We ran PBEsol on HSE06 geometries on La_Hf in monoclinic hafnia (charge 0, spin 1/2, about C1 symmetry, nucleus: Hf with 7 O at 2.02 to 2.46 Å, 2.04 Å from the atom with the most spin) (remark: the isotropic part lacks core polarization) and found that its A_iso(¹⁷⁷Hf) is -14.4 MHz and its ¹⁷⁷Hf anisotropic hyperfine parameter b (A∥ = a + 2b) is -0.67 MHz.